Compound	Space group	Theory	Total magnetic moment per atom [μ_B/atom]
RbBaBiBr$_2$ (rubidium barium bismuth bromide)	P4/nmm	r2SCAN+rVV10	0.00
Li-Hf-Re compound LiHf$_2$Re	Fm$\bar{3}$m	DFT (r2SCAN)	0.00
Ra$_2$AsCl	R$\bar{3}$m	r2SCAN+rVV10	0.00
Y-Pd-Pt-In compound Y$_3$Pd$_2$Pt$_4$In$_3$	C2/m	DFT (PBEsol)	0.00
Ba-Ti-Au compound Ba$_3$TiAu$_4$	I$\bar{4}$3m	DFT (PBEsol)	0.00
BiO(HCO$_2$)	P2$_1$/m	DFT (r2SCAN)	0.00
K$_3$F$_2$ (potassium fluoride)	P$\bar{3}$m1	r2SCAN+rVV10	0.00
AuTeI	P2$_1$/c	optB86b-vdW	0.00
ICl	P6$_3$/m	r2SCAN+D4	0.00
K$_2$PtI$_6$ (potassium platinum iodide)	I4/m	r2SCAN+rVV10	0.00
NbOF3	Fmmm	r2SCAN+rVV10	0.00
Pt-In-Ga compound PtInGa	F$\bar{4}$3m	DFT (PBE)	0.00
HfBeSi (hafnium beryllium silicide)	P6$_3$/mmc	DFT (r2SCAN)	0.00
chalcopyrite CuInSe$_2$	I$\bar{4}$2d	r2SCAN+rVV10	0.00
NbSe$_2$Br$_2$	C2/m	rVV10	0.00
Ta2SiNS4	P-3m1	r2SCAN+rVV10	0.00